Within PET-OMAD-S (machine-learned potential), a 2D slab of InAl5Se4S2 is found to have an enthalpy of mixing from the two-dimensional end members In3Se2S and Al3Se2S of the same structure type of 8.180 meV/atom.